DFT results

r²SCAN run on Ho5Pd2In4 (Pbam, No. 55) finished: intraband plasma frequency = 2.87 eV, vF,rms = 3.52 ×10⁵ m/s, product of resistivity and mean free path = 23.7 ×10⁻¹⁶ Ω m², lowest Drude plasma frequency = 1.83 eV, ωp,max = 3.99 eV, product of bulk resistivity and mean free path (ρ0λ) along the optimal axis = 14.5 ×10⁻¹⁶ Ω m²
r²SCAN run on Er5Ni3Al3Ge4 (Pmmn, No. 59) finished: intraband plasma frequency = 1.42 eV, vF,rms = 2.67 ×10⁵ m/s, product of resistivity and mean free path = 69.2 ×10⁻¹⁶ Ω m², lowest Drude plasma frequency = 1.14 eV, ωp,max = 1.78 eV, product of bulk resistivity and mean free path (ρ0λ) along the optimal axis = 45.0 ×10⁻¹⁶ Ω m²
r²SCAN run on CeCrP2N6 (C2/c, No. 15) finished: intraband plasma frequency = 0.74 eV, vF,rms = 1.09 ×10⁵ m/s, product of resistivity and mean free path = 105 ×10⁻¹⁶ Ω m², lowest Drude plasma frequency = 0.60 eV, ωp,max = 0.95 eV, product of bulk resistivity and mean free path (ρ0λ) along the optimal axis = 69.2 ×10⁻¹⁶ Ω m²
r²SCAN run on Zr6Zn23B (Fm-3m, No. 225) finished: intraband plasma frequency = 2.27 eV, vF,rms = 2.91 ×10⁵ m/s, product of resistivity and mean free path = 30.0 ×10⁻¹⁶ Ω m²